Simulation summary

According to LDA, IrRhAl₂ (1 1 0) (Fm-3m) (10.5 Å film) has an electron work function of 5.23 eV.
According to MACE-MPA-0 (machine-learned potential), Zr₃CoRh₂Cu₃Si₆ (F222) has a bulk modulus B_0 of 163 GPa.
According to mBEEF, an Au substitutional on Ga (site 1 of 3) in La₂InGa₄Al₃ (P-4m2) (1 in 12) has a mean density of states in a window of roughly ±0.4 eV centred on E_F of 0.401 states/eV per atom.
According to r2SCAN+rVV10, a Ni substitutional on Pd (next to 4 Au, 7 Pd and 1 W) in WPd₄Au (Pmmm) (1 in 24) has a ΔE_sub of 0.54 eV.
According to rVV10, an isolated sheet of GaAl₃N₃Sb (P3m1) (2 layers) (remark: doubtful) has a cleavage energy of 0.63 J m-2.
At the MACE-MPA-0 (machine-learned potential) level, Y₃Ni₂CuAl₃ (P-62m) shows a lowest zone-centre optic mode frequency (negative when imaginary) of 97.55 cm⁻¹.
At the HSE06 level, a S substitutional on O (site 2 of 3) in BaO₆Cl₂ (Fdd2) (1 in 24) shows a theoretical maximum gap around the Fermi energy of 4.803 eV and a theoretical ε(lowest unoccupied) − ε(highest occupied) of 4.803 eV.
According to PBEsol, an As substitutional on O (next to 1 Fe) in K₂NaFeO₃ (Cmme) (1 in 12) has a theoretical ε(lowest unoccupied) − ε(highest occupied) of 0.236 eV.